Simulation summary

ωB97X-D3(BJ) predicts that the protolytic elimination of HCl from SiHCl2OH + H2O to form SiHCl(OH)2 in the gas phase has an activation entropy at 298 K and 1 bar (from separated reactants, singlet path) of -161.6 J/(mol K) and a zero-point contribution to the activation enthalpy (from separated reactants, singlet path) of 8.3 kJ/mol.
DD-PBE0 on r2SCAN geometries predicts that an extra Mo atom in amorphous sp²-bonded BN (charge +3, Fermi level at mid-gap, mean over cells' lowest sites) (remark: not checked against measurements; the glass is a bond-switching model; the guest binds to a flaw of the glass in some cells; the glass settled further in some cells) has a solution energy (against a free Mo atom) of -0.36 eV.
transition-state theory with Eckart tunneling on ωB97M-V//ωB97X-D3(BJ) predicts that the gas-phase addition of BCl3 to MoOCl3 to form Mo(BCl2O)Cl4 (remark: not checked against measurements; may be far slower at low pressure) has a log10 of the reaction probability per collision (100 °C, high-pressure limit) of -6.7, a log10 of the reaction probability per collision (200 °C, high-pressure limit) of -6.6, a log10 of the reaction probability per collision (300 °C, high-pressure limit) of -6.5 and a log10 of the reaction probability per collision (400 °C, high-pressure limit) of -6.4.
DFT-HSE06 gives a Si-centred dangling bond with mixed Si₂Ge back-bonding in HfO2/SiO2/Si0.5Ge0.5(001) strained to Si (0.6 Å into the Si0.5Ge0.5 from interface 4, the lower (001) face of Si0.5Ge0.5 against SiO2, total charge +1, reaction: Si-H + H on an anion → bare Si + H2) (remark: one path at one site in one model; the reactants have a lower arrangement; this method missed its lab check) a forward barrier of 1.21 eV and a reaction energy (final less initial state) of 0.86 eV.
DFT-r2SCAN predicts that S on As's site next to Zn on Ga's site in zinc-blende GaAs [F-43m] (charge 0) (remark: such values missed their lab check, which had only other elements; one k-point can split like atoms by about 0.3 eV) has an initial-state Ga 2p binding-energy shift from the perfect crystal (mean over 3 atoms 3.1 Å from the defect's centre) of 0.46 eV and an initial-state Ga 2p binding-energy shift from the perfect crystal (mean over 2 atoms 4.2 Å from the defect's centre) of -0.10 eV.
BEEF-vdW on rescaled rev-vdW-DF2 geometries predicts that Sc substituting for one Ir atom at a depth of 3.8 Å in Ir(100) (remark: the same calculation in rev-vdW-DF2 missed its lab check on pure metals; the real surface reconstructs, unlike this one) has a substitution energy (Sc taken from solid Sc, Ir returned to solid Ir) of -1.92 eV.
DD-PBE0 on HSE06 geometries gives a La substitutional on Hf (La_Hf) in zircon-type HfSiO4 (charge 0, spin 1/2, about C1 symmetry, nucleus: O with 1 Si at 1.64 Å and 2 Hf at 2.12 to 2.27 Å, 2.7 Å from the atom with the most spin) (remark: the defect's images may have set the spin's place) an isotropic ¹⁷O hyperfine coupling a of -5.39 MHz, an axial ¹⁷O hyperfine coupling b (A∥ = a + 2b) of -2.13 MHz, a quadrupole coupling eQVzz/h of ¹⁷O of 3.34 MHz and a net spin on the atom (in its Voronoi cell) of 0.010 electrons.
rev-vdW-DF2 gives O diffusion along the metastable form of the coincidence interface of Mo(110) with two sheets of graphene (matched at 16:22 surface cells, rotated by 6.2°, graphene strained by -0.1% and -2.6%) (remark: the same calculation in r2SCAN missed its lab check; an idealized interface; some host atoms leave their sites in the lowest form; the clean interface may be only metastable) an activation energy including any defect formation (along [-111]) of 1.77 eV and an activation energy including any defect formation (along [1-12]) of 1.77 eV.
ωB97M-V/SMD//B3LYP-D4 with no outer waters and a literature proton hydration energy predicts that the acid dissociation [Pb(C4H4O6)(H2O)] ⇌ [Pb(C4H3O6)(H2O)]⁻ + H⁺ in water (ligand, in any protonation state: L-tartrate) (remark: this method missed its lab check; the method's mean absolute error on like measurements is 4.1 log units) has a pKa at 25 °C of 7.3 and a standard Gibbs energy of reaction at 25 °C of 41.5 kJ/mol.
ωB97X-D3(BJ) gives the abstraction reaction Pt(CH3)2(CO)2 + OH → Pt(CH2)(CH3)(CO)2 + H2O in the gas phase a C-H distance (reacting bond in the first reactant) of 1.10 Å, a C-H Mayer bond order (reacting bond in the first reactant) of 0.95, a Hirshfeld charge on the Pt in the first reactant of 0.27 e and a Hirshfeld charge on the C at the reaction site in the first reactant of -0.26 e.
RPBE//rev-vdW-DF2 predicts that SiH2Cl2 adsorbed on Ni-terminated δ-Ni2Si(100) (axes b < a < c) precovered with 5.7 CO per nm² (1.05 nm² cell) (remark: the same calculation in rev-vdW-DF2 missed its lab check on clean surfaces; the layer rearranges into a higher form than its reference, and a lower one may exist; an adsorbed state may be short-lived) has an adsorption energy (negative if bound) of -0.10 eV.
RPBE ΔSCF on r2SCAN+rVV10 geometries gives an O atom (in Cl2MoO; bonded to Mo, and to Si and Ti of the surface) of reacted MoOCl4 (split into Cl2Mo (on Si and Ti), O (on Si and Ti) and 2 × Cl (on Ti)) on bare C54-TiSi2(001) (coverage 0.64 per nm²) (remark: its lab check passed, but had no case like this; the thin slab distorts; the surface is metastable, as it has a lower form; other products may be lower) a core-level O 1s binding energy (from the Fermi level, calibrated to one measured line) of 530.23 eV.